Calculated properties

Within PBEsol at r2SCAN's lattice, Al on Hf's site next to interstitial H in HfZrO4 (Pc) (polar orthorhombic phase, Hf and Zr in alternate (001) planes, charge -2, C1 symmetry) is found to have a H–Zr bond length at the defect (96-site supercell, single k-point) of 1.982 angstrom.